Simulation summary

monoclinic PbHfO$_3$ (1 1 0) surface (space group #12), 14.9 Å film by rev-vdW-DF2 => electron affinity 2.52 eV